Calculated properties

Compound  Symmetry  Theory  Nearest neighbours (C–O) [Å]  Nearest neighbours (Pd–O) [Å]  Nearest neighbours (Ag–O) [Å]
triclinic AgPdC2O6  P-1  r²SCAN  1.26  2.05  2.37